AlGa3AsP3 (space group R3m, #160) by DFT-PBE => mean atomic volume 21.8 Å3/atom